DFT results

Q: What does PBEsol give for F1 H2 In1 (No. 123) (uniaxial strain ε = +1.5% along [001])?
A: The calculated band gap is 0.00 eV.

Q: What does vdW-DF-cx give for Au1 Ga1 Se1 Te1 (No. 160) (+0.5% (0001) biaxial strain)?
A: The density of states within about 0.2 eV of the Fermi level is 0.189 states/eV per atom and the mean Fermi velocity is 3.843 10⁵ m/s.